## gaseous SbFBr, name: bromofluoroantimony
B2GP-PLYP-D3(BJ)//ωB97X-D3(BJ) results
remark: not checked against measurements; a ground state's spin is unsure
EA_ad: 1.65 eV
negative-ion vertical detachment energy: 1.73 eV

## gaseous Ir(CO)(NO), name: carbonyl(nitrosyl)iridium
B2GP-PLYP-D3(BJ)//ωB97X-D3(BJ) results
remark: not checked against measurements; the double hybrid and the other functionals disagree
EA_ad: 0.76 eV

## gaseous SnMe2(NH2)2, name: diamidodimethyltin
PBE0-D3(BJ)//ωB97X-D3(BJ) results
remark: not checked against measurements; the ion is at best metastable
EA_ad: -0.31 eV
negative-ion vertical detachment energy: 0.84 eV

## gaseous Ge(NMe2), name: (dimethylamido)germanium
ωB97M-V//ωB97X-D3(BJ) results
remark: not checked against measurements; a ground state's spin is unsure
EA_ad: 0.27 eV
negative-ion vertical detachment energy: 0.54 eV

## gaseous C4H8N (SMILES [CH]1CCCN1)
ωB97M-V//ωB97X-D3(BJ) results
remark: not checked against measurements; the ion is at best metastable
EA_ad: -0.37 eV

## gaseous CuCl(thf), name: chloro(tetrahydrofuran)copper
r2SCAN-D4//ωB97X-D3(BJ) results
remark: not checked against measurements
adiabatic electron affinity (AEA) with the anion as a loose complex of fragments: 0.30 eV
anion VDE (anion is a weakly bound complex of fragments): 1.99 eV

## gaseous AlMeCl2, name: dichloro(methyl)aluminium
r2SCAN-D4//ωB97X-D3(BJ) results
remark: not checked against measurements
EA_ad: 0.93 eV
negative-ion vertical detachment energy: 2.00 eV

## gaseous BH3(OMe2), name: (dimethyl ether)trihydridoboron
CCSD(T)//ωB97X-D3(BJ) results
remark: not checked against measurements; the ion is at best metastable; a dipole-bound anion wouldn't show in this basis
adiabatic electron affinity (AEA) with the anion as a loose complex of fragments: -0.55 eV

## gaseous TeF4, name: tellurium tetrafluoride
B2GP-PLYP-D3(BJ)//ωB97X-D3(BJ) results
EA_ad: 2.09 eV

## gaseous Sc(SiH3)Cl, name: chloro(silyl)scandium
ωB97M-V//ωB97X-D3(BJ) results
remark: not checked against measurements; spin-contaminated
EA_ad: 1.47 eV

## gaseous Al(nBu)Cl2, name: butyldichloroaluminium
r2SCAN-D4//ωB97X-D3(BJ) results
remark: not checked against measurements
EA_ad: 0.90 eV
negative-ion vertical detachment energy: 2.01 eV

## gaseous (CH3)2CHNNN
ωB97M-V//ωB97X-D3(BJ) results
remark: not checked against measurements
EA_ad: 0.08 eV

## gaseous SiMe(OEt), name: ethoxo(methyl)silicon
ωB97M-V//ωB97X-D3(BJ) results
remark: not checked against measurements; more diffuse functions might bind the anion more; the ion is at best metastable
EA_ad: -0.01 eV
negative-ion vertical detachment energy: 0.12 eV

## gaseous Ta(NEtMe)3, name: tris(ethylmethylamido)tantalum
ωB97M-V//ωB97X-D3(BJ) results
remark: not checked against measurements; the ion is at best metastable
EA_ad: -0.11 eV
negative-ion vertical detachment energy: 0.26 eV

## gaseous AlH3(PMe3), name: trihydrido(trimethylphosphine)aluminium
CCSD(T)//ωB97X-D3(BJ) results
remark: not checked against measurements; the ion is at best metastable; a dipole-bound anion wouldn't show in this basis
adiabatic electron affinity (AEA) with the anion as a loose complex of fragments: -0.46 eV

## gaseous InMe, name: methylindium
CCSD(T)//ωB97X-D3(BJ) results
remark: not checked against measurements; more diffuse functions might bind the anion more
EA_ad: 0.15 eV
negative-ion vertical detachment energy: 0.14 eV

## gaseous Ni(CO), name: carbonylnickel
CCSD(T)//ωB97X-D3(BJ) results
remark: not checked against measurements
EA_ad: 0.70 eV
negative-ion vertical detachment energy: 0.67 eV

## gaseous AlMe2Cl, name: chlorodimethylaluminium (DMAC)
ωB97M-V//ωB97X-D3(BJ) results
remark: not checked against measurements
EA_ad: 0.21 eV
negative-ion vertical detachment energy: 1.12 eV

## gaseous Se(SiMe3)2, name: bis(trimethylsilyl)selenium
r2SCAN-D4//ωB97X-D3(BJ) results
remark: not checked against measurements; the ion is at best metastable
EA_ad: -0.51 eV
negative-ion vertical detachment energy: 1.59 eV

## gaseous XeF4, name: xenon tetrafluoride
ωB97M-V//ωB97X-D3(BJ) results
remark: not checked against measurements; unsure, as CCSD(T) disagrees
EA_ad: 3.38 eV

## gaseous Si(nBu)F, name: butylfluorosilicon
ωB97M-V//ωB97X-D3(BJ) results
remark: not checked against measurements
EA_ad: 0.34 eV

## gaseous CF3CH=CHF, name: (E)-1,3,3,3-tetrafluoropropene
CCSD(T)//ωB97X-D3(BJ) results
remark: the ion is at best metastable
EA_ad: -0.46 eV

## gaseous CrO, name: chromium monoxide
B2GP-PLYP-D3(BJ)//ωB97X-D3(BJ) results
remark: not checked against measurements; spin-contaminated; a ground state's spin is unsure
EA_ad: 1.48 eV

## gaseous ZnEt(PMe3), name: ethyl(trimethylphosphine)zinc
ωB97M-V//ωB97X-D3(BJ) results
remark: not checked against measurements
adiabatic electron affinity (AEA) with the anion as a loose complex of fragments: 0.73 eV